Calculated properties

calcium astatide (CaAt2) (space group P-3m1) (+3% biaxial strain in the (0001) plane, other dimensions held) was studied in LDA, where its average electron effective mass equals 0.21 m_0.